Computed values

A Ga atom (bonded to 4 O; 2.95 Å from the defect) at interstitial H (charge -1; as a hydroxyl; nearest metals Ga at 2.6 Å, Ga at 2.6 Å, Ga at 2.8 Å, Ga at 2.9 Å and Ga at 3.1 Å) in amorphous Ga2O3 was studied in r²SCAN (remark: not checked against measurements; a learned potential made the glass; metals trap two of the electrons, and in HSE06 such forms are almost never as stable as charge +1; includes a lasting rearrangement of the glass; without the cell's charged background, about 0.2 eV higher per unit of positive charge; with the core hole its sign may differ), where its Ga 1s binding energy shift without final-state effects, relative to the Ga average in the defect-free film equals 0.37 eV and its initial-state Ga 1s core-level binding energy shift relative to the same atom in the defect-free structure equals 0.26 eV.
A Ga atom (bonded to 4 O; 3.91 Å from the defect) at interstitial H (charge -1; as a hydroxyl; nearest metals Ga at 2.4 Å, In at 2.5 Å, Ga at 3.0 Å, In at 3.3 Å and Ga at 3.3 Å) in amorphous In-Ga-Zn oxide (In:Ga:Zn = 1:2:1) was studied in r²SCAN (remark: not checked against measurements; a learned potential made the glass; metals trap two of the electrons, and in HSE06 such forms are almost never as stable as charge +1; includes a lasting rearrangement of the glass; without the cell's charged background, about 0.2 eV higher per unit of positive charge; with the core hole its sign may differ), where its Ga 1s binding energy shift without final-state effects, relative to the Ga average in the defect-free film equals 0.30 eV and its initial-state Ga 1s core-level binding energy shift relative to the same atom in the defect-free structure equals 0.08 eV.
A Ga atom (bonded to 4 O; 3.45 Å from the defect) at an O vacancy holding two H (charge 0; as two H on metals; the missing O was bonded to 2 In and 1 Zn; nearest metals In at 2.0 Å, Zn at 2.1 Å, In at 2.1 Å, Zn at 3.6 Å and Zn at 3.6 Å) in low-density a-InGaZnO4 (ρ = 5.53 g/cm³) was studied in r²SCAN (remark: not checked against measurements; a learned potential made the glass; with the core hole its sign may differ), where its Ga 1s binding energy shift without final-state effects, relative to the Ga average in the defect-free film equals -0.06 eV and its initial-state Ga 1s core-level binding energy shift relative to the same atom in the defect-free structure equals 0.12 eV.
A Ga atom (neighbours O at 1.83, 1.85, 1.88 and 1.93 Å; nearest metal In at 2.96 Å) in amorphous indium gallium zinc oxide with an atomic ratio of In:Ga:Zn = 3:1:1 (quenched structure 1, no defects) was studied in r²SCAN (remark: not checked against measurements; a learned potential made the glass), where its Ga 1s binding energy shift without final-state effects, relative to the Ga average in the defect-free film equals -0.10 eV.